Computed values

formula & symmetry & theory & theoretical energy band gap [eV] \\
\hline
Mg$_{15}$HgB$_{144}$N$_{16}$ & R3m & HSE & 2.09 \\